Simulation summary

With RPA@r²SCAN, we obtain for Hf2CoNi in Amm2, No. 38 a formation energy from the elements of -0.39 eV per atom.

Calculations on MgNbFeCo in P4/mmm, No. 123 (2 + 2 superlattice) with HSE03 yield a mean atomic volume of 13.2 A^3/atom.

Calculations on Ba2FeRuO6 in Fm-3m with PET-OMat-S (machine-learned potential) yield a bulk modulus B0 of 143 GPa.

Calculations on TaVMo2Mn2Ge2 in P-4m2, No. 115 (2 + 2 superlattice) with PBEsol+DMFT yield a long-time d-shell moment in the paramagnet (maximum over sites) of 1.306 Bohr magnetons, a largest instantaneous d-shell moment m_inst of 2.355 Bohr magnetons and a ratio of the quasiparticle effective mass to the band mass of 2.052.